Calculated properties

| Crystal | Theory | Work of separation W_sep [J m⁻²] | Minimum atom–atom distance between film and substrate [Å] | Work function difference (Ag minus Ti2C) [eV] |
|---|---|---|---|---|
| fcc Ag(100) grown on cubic Ti2C(100) | r2SCAN+rVV10 | 2.01 | 2.44 | 0.475 |